Computed values

Si$_{0.75}$Ge$_{0.25}$(001)-(2×1) with H background coverage around the reaction site, fully strained to Si (−1.0%), reaction Ge2H6(g) → GeH3* + GeH3* (dissociative adsorption) at the two atoms of one dimer (bare Ge and bare Ge), surface supercell of 2.36 nm²; r2SCAN+rVV10 (remark: not checked against measurements; one random arrangement of the alloy; other bonds change too; the product isn't quite the equation's); E$_{rxn}$ (product vs. separated reactants): -0.67 eV
O on N's site in a stack of monoclinic ZrO2(010) between TiN(001) electrodes with 5.5 more O per nm², in the electrode's outer plane at interface 1, at a site bonded to 5 Ti, 9.2×10¹³ per cm²; HSE06 (remark: one site in one model; not checked against measurements); defect formation energy at the electrode Fermi level, referenced to O$_2$ and N$_2$ molecules: -2.40 eV
vacancy of B beside an adatom of H in free-standing monolayer h-BN; r2SCAN+rVV10 (remark: a lower bound, as the guest's own compounds aren't counted; not checked against measurements); defect formation energy in the neutral charge state, B-rich limit, H$_2$ gas as the H reservoir: 7.30 eV; defect formation energy in the neutral charge state, N-rich limit, H$_2$ gas as the H reservoir: 4.62 eV
gadolinium-doped wurtzite AlN (8.33% of cation sites), unstressed single-domain crystal, disorder represented by a single Al$_{44}$Gd$_4$N$_{48}$ quasirandom cell; HSE06 (remark: not checked against measurements); elastic tensor component C$_{11}$: 354 GPa; elastic tensor component C$_{12}$: 139 GPa; elastic tensor component C$_{13}$: 116 GPa; elastic tensor component C$_{33}$: 331 GPa; elastic tensor component C$_{44}$: 107 GPa
In adatom on a free-standing 1T-PtS$_2$ monolayer with a nearest-neighbour S divacancy across the layer, one vacancy in the top and one in the bottom face; r2SCAN+rVV10 (remark: not checked against measurements; the empty opening is metastable); out-of-plane migration barrier through the layer from the landing site: 1.43 eV
amorphous InGaZnO$_4$ with a surface OH density of 6.9 nm⁻², O atom (bonded to Mo; accepting an H bond from O) of intact adsorbed MoO2Cl2, coverage 0.86 × 10¹⁴ cm⁻²; r2SCAN ΔSCF on r2SCAN+rVV10 geometries (remark: not checked against measurements; one small patch, and a learned potential made the glass; the surface is metastable, as it has a lower form; partly dissociated, with a bond stretched by over 18%; at best metastable, as a reacted form is lower; a bond of the surface opens); ΔBE(O 1s) vs. O bonded to Mo in MoO$_2$Cl$_2$(g): -2.74 eV; initial-state contribution to the O 1s core-level shift relative to O bonded to Mo in gas-phase MoO$_2$Cl$_2$: -1.23 eV; final-state relaxation contribution to the O 1s chemical shift from oxygen bonded to molybdenum in the free MoO$_2$Cl$_2$ molecule: -1.51 eV
B$_4$C (Cm), Co at an interstitial site (Co$_{\mathrm{i}}$); DD-RSH-CAM (remark: a lower state may be missing; less sure for a partly filled d or f shell; this method missed its lab check); (2+/+) charge transition level above the VBM: 1.38 eV; (2+/+) charge transition level below the CBM: 2.64 eV; (+/0) charge transition level above the VBM: 2.47 eV; (+/0) charge transition level below the CBM: 1.54 eV; (0/-) charge transition level above the VBM: 3.53 eV; (0/-) charge transition level below the CBM: 0.49 eV
electron-induced heterolytic cleavage CoS$_2$ → CoS⁺ + S⁻ in the gas phase; CCSD(T)//ωB97X-D3(BJ) (remark: not checked against measurements; a ground state's spin is unsure); thermochemical threshold E$_{th}$(0 K): 8.81 eV
an isolated pair of neutral Ne and Hg atoms, lowest electronic state found, head-on collision, by centre-of-mass energy; scalar-relativistic ωB97M-V (remark: not checked against measurements); closest-approach distance at 1000 eV: 0.534 Å; closest-approach distance at 3000 eV: 0.364 Å
B19 MoRh; HSE06 (remark: not checked against measurements; the lattice has imaginary phonons at 295 K in one or more functionals); ballistic-limit conductance per cross-sectional area, current crossing the (111) plane: 1.26 ×10¹⁵ S/m²; average Sharvin conductance per unit area over all plane orientations: 1.18 ×10¹⁵ S/m²
clean Mo(110) surface, reaction Hf(NMe2)4 → C8H23HfN4* + H* (by C-H scission; Hf(NMe2)4 = tetrakis(dimethylamido)hafnium) at a full inhibitor layer of acetylacetone (enol) (bound by Hacac → C5H7O2* + ½ H2; 3.3 per nm²), less one molecule per cell,, 1.54 nm² slab cell, gas phase at 10 Pa; transition-state theory on r2SCAN+rVV10 (remark: not checked against measurements; from a constrained structure, not a true saddle; with estimated vibrations); Arrhenius activation energy of the surface reaction starting from the adsorbed state at 250 °C: 0.62 eV; lg(A/s⁻¹) for the forward reaction of the adsorbed reactant, T = 250 °C: 9.1; log10 of the forward rate constant from the adsorbed state (s⁻¹) at 250 °C: 3.1; log10(k$_{rev}$/s⁻¹) at 250 °C: 4.4; log10 of the reactive sticking coefficient at 250 °C: -9.1
surface-bound BH on the (111) facet of rhodium, A = 1.01 nm²; r2SCAN+rVV10//rev-vdW-DF2 (remark: the slab's lower magnetic state isn't used); adlayer formation energy per adsorbate at 1.0/nm², with gaseous BH$_3$ and H$_2$ as reference states: -2.10 eV; adlayer formation energy per adsorbate at 4.0/nm², with gaseous BH$_3$ and H$_2$ as reference states: -2.10 eV; adlayer formation energy per adsorbate at 6.0/nm², with gaseous BH$_3$ and H$_2$ as reference states: -2.10 eV; adlayer formation energy per adsorbate at 7.9/nm², with gaseous BH$_3$ and H$_2$ as reference states: -2.09 eV; adlayer formation energy per adsorbate at 9.9/nm², with gaseous BH$_3$ and H$_2$ as reference states: -2.09 eV; adlayer formation energy per adsorbate at 11.9/nm², with gaseous BH$_3$ and H$_2$ as reference states: -2.08 eV